First-principles data

Task: estimate the PET-OMAD-S (machine-learned potential) result for W2HfSnS8 (C2/m) (remark: doubtful: the cell and its end members may not have kept one structure).
Answer: formation energy referenced to the Imma phases of WSnS4 and WHfS4 -1.957 meV per atom